BaMoO₄(001)/AlP(100) interface | r²SCAN+rVV10 with HSE06 band edges | valence offset (film less substrate): -4.21 eV | conduction offset (film less substrate): -0.95 eV
CrB–AlGaN₂(101̄0) interface | DFT (r2SCAN) | interface energy: 3.06 J/m²
Rh(100) on a SnO(001) substrate | r²SCAN+rVV10 with HSE06 band edges (remark: this method failed a lab check: a barrier's change between two metals on one substrate) | electron barrier: 0.21 eV | hole barrier: 0.04 eV
monolayer antimonene/NbSe₂ interface | r²SCAN+rVV10 with HSE06 band edges (remark: this method failed a lab check: a barrier's change between two contacts, against spectra) | electron barrier: 1.454 eV | hole barrier: 0.015 eV